a Wulff-shaped particle of α-PbO2-type (Pbcn) TiO2 (bare, from bulk and surface energies alone) was studied in PBEsol on r2SCAN+rVV10 geometries (remark: the same calculation in r2SCAN+rVV10 missed its lab check; probably wrong, as the bulk phases come out in the wrong order), where its equivalent sphere diameter above which it is more stable than the rutile (P42/mnm) phase (at that phase's density) equals 24 nm.